Calculated properties

At the rev-vdW-DF2 level, Ir in place of one Rh atom in the top plane of the Rh(100) surface shows a Δz of Ir from the topmost clean-surface atoms (positive outward) of -0.03 Å, an off-site displacement of Ir of 0.03 Å, a minimum Ir–Rh interatomic distance of 2.63 Å, an Ir Bader charge of -0.16 e and a maximum displacement of the host atoms of 0.03 Å.